Simulation summary

r2SCAN gives Ga2 Mn3 Zn1 [P4/mmm] an E_f of -0.18 eV/atom.

r2SCAN predicts that Ge3 In1 Pt4 Y2 [P-4m2] has an E_f of -0.92 eV/atom.